Calculated properties

Formula	Space group	Method	Result
hexagonal Nb2ZrBa3O9	P6_3/mmc	DFT-r2SCAN	E_form -3.24 eV per atom
orthorhombic Y5Ge6	Cmcm	r²SCAN+rVV10	crystal density 6.01 g/cm3; energy above the convex hull of competing phases 14 meV per atom; energy of cohesion 5.12 eV per atom; D(EF) 0.42 per eV per atom